{"formula": "tungsten disilicide (WSi2)", "sg": "I4/mmm", "case": "0.2 at.% excess Si", "xc": "RPBE + transition-state theory with r2SCAN vibrations", "remark": "the same calculation in r2SCAN missed its lab check on diffusion in compounds; may not be converged with the cell's size; a lower path may exist", "Arrhenius activation energy of the basal-plane mass-transport diffusion coefficient of Si (not the tracer coefficient) at 300 °C [eV]": 3.20, "log10[D_Si (cm² s⁻¹)] for net mass transport, not tracer diffusion, at 100 °C, ⊥ c": -42.9, "log10[D_Si (cm² s⁻¹)] for net mass transport, not tracer diffusion, at 300 °C, ⊥ c": -27.8, "log10[D_Si (cm² s⁻¹)] for net mass transport, not tracer diffusion, at 400 °C, ⊥ c": -23.7}